[PET-MAD-S 1.6 (machine-learned potential)] TaRhAl2 (P4/mmm): min. optical phonon freq. at Γ (imag. as negative) = 124.2 1/cm
[LDA] Fe4RhPt (P2/m): total magnetic moment per atom = 2.10 Bohr magnetons per atom